Computed values

- cubic CdTe(100)/monoclinic ZrO2(11-1) interface: r2SCAN+rVV10 with HSE06 band edges VBO (CdTe relative to ZrO2) 3.17 eV, CBO (CdTe relative to ZrO2) -0.738 eV
- F-43m ZnS(110) on R-3 ZnSnF6(01-12): r2SCAN+rVV10 with HSE06 band edges VBO (ZnS relative to ZnSnF6) 3.92 eV, CBO (ZnS relative to ZnSnF6) 1.00 eV
- wurtzite-derived Zn2PN3(100) contacted by Cu3Au-type NbIr3(111): r2SCAN+rVV10 with HSE06 band edges (remark: this method failed a lab check: a barrier's change between two metals on one substrate) n-type Schottky barrier height 2.15 eV, p-type Schottky barrier height 2.07 eV
- hexagonal YGa2(10-11) grown on orthorhombic SrSnO3(001): r2SCAN+rVV10 (remark: this method failed a lab check: work of separation) work of interfacial separation 2.31 J/m^2
- hexagonal close-packed Os(0001) grown on trigonal Mg3Sb2(0001): r2SCAN+rVV10 (remark: this method failed a lab check: work of separation) work of interfacial separation 2.03 J/m^2
- tetragonal PrSF(001) grown on cubic Si(100), coincidence cell 3: r2SCAN+rVV10 shortest interatomic distance across the interface 2.28 angstrom, interfacial dipole 0.0395 eV
- tetragonal Hf5Te4(100) grown on chalcopyrite CuAlTe2(110): r2SCAN+rVV10 (remark: this method failed a lab check: work of separation) work of interfacial separation 0.513 J/m^2
- orthorhombic La3TaO7(100) grown on hexagonal GaN(11-20): r2SCAN+rVV10 work of interfacial separation 1.36 J/m^2, shortest interatomic distance across the interface 1.89 angstrom, interfacial dipole -3.19 eV
- tetragonal ZnGa2S4(100) grown on hexagonal CdSe(11-20): r2SCAN+rVV10 work of interfacial separation 0.148 J/m^2, shortest interatomic distance across the interface 3.04 angstrom, interfacial dipole -0.314 eV
- orthorhombic HfSi(110) grown on hexagonal AlN(10-10), coincidence cell 2: r2SCAN+rVV10 (remark: this method failed a lab check: work of separation) work of interfacial separation 2.13 J/m^2
- monoclinic Pd5B2(100) grown on tetragonal SnO2(101): r2SCAN+rVV10 (remark: this method failed a lab check: work of separation) work of interfacial separation 3.08 J/m^2
- orthorhombic CaZrO3(010) grown on tetragonal BaSrTi2O6(110) [perovskite (100)]: r2SCAN+rVV10 work of interfacial separation 3.02 J/m^2, shortest interatomic distance across the interface 1.91 angstrom, interfacial dipole -2.10 eV
- cubic ZnS(110) contacted by face-centered cubic Pb(100), coincidence cell 2: r2SCAN+rVV10 with HSE06 band edges (remark: this method failed a lab check: a barrier's change between two metals on one substrate) n-type Schottky barrier height 1.33 eV, p-type Schottky barrier height 2.08 eV
- monoclinic Y2SiO5(20-1) contacted by monoclinic NbAs2(10-1): r2SCAN+rVV10 with HSE06 band edges (remark: this method failed a lab check: a barrier's change between two metals on one substrate) n-type Schottky barrier height 3.43 eV, p-type Schottky barrier height 3.13 eV
- fcc Cu(111) grown on trigonal MgO2H2(0001): r2SCAN+rVV10 shortest interatomic distance across the interface 2.20 angstrom, interfacial dipole 1.15 eV
- Al0.5Ga0.5As/In0.5Al0.3125Ga0.1875P, strained to GaAs (001): HSE06 + spin-orbit coupling CBO (In0.5Al0.3125Ga0.1875P relative to Al0.5Ga0.5As) -0.140 eV, VBO (Al0.5Ga0.5As relative to In0.5Al0.3125Ga0.1875P) 0.382 eV, calculated Eg(Al0.5Ga0.5As) 1.96 eV, calculated Eg(In0.5Al0.3125Ga0.1875P) 2.20 eV
- cubic RbCl(100) grown on cubic KBr(100), coincidence cell 2: r2SCAN+rVV10 work of interfacial separation 0.164 J/m^2, shortest interatomic distance across the interface 3.46 angstrom, interfacial dipole -0.247 eV
- K on Si(001): r2SCAN with HSE06 band edges n-type Schottky barrier height 0.608 eV, p-type Schottky barrier height 0.511 eV [observed: K on Si: Schottky barrier for electrons 0.73 eV ((111) face, 80 K, n-type Si, polycrystalline metal, UHV cleaved, C-V)]
- CoAl(110) on SrO-terminated SrTiO3(001): r2SCAN+rVV10 equilibrium interface separation deq 2.62 angstrom
- orthorhombic MgGeN2(010) contacted by tetragonal Hf2Si(101), coincidence cell 2: r2SCAN+rVV10 with HSE06 band edges (remark: this method failed a lab check: a barrier's change between two metals on one substrate) n-type Schottky barrier height 1.20 eV, p-type Schottky barrier height 2.97 eV
- cubic Li2S(110)/tetragonal CuAlSe2(110) interface: r2SCAN+rVV10 with HSE06 band edges VBO (Li2S relative to CuAlSe2) -1.57 eV, CBO (Li2S relative to CuAlSe2) 0.445 eV
- MoS2/MoSeTe vdW heterojunction: r2SCAN+rVV10 interlayer adhesion energy 17.7 meV/Å², interface spacing 3.62 angstrom, interfacial dipole 0.135 eV
- V(110) on Y2O3(110): r2SCAN+rVV10 equilibrium interface separation deq 1.65 angstrom
- MgPd2 intermetallic (I4/mmm): r2SCAN heat of formation -0.53 eV atom⁻¹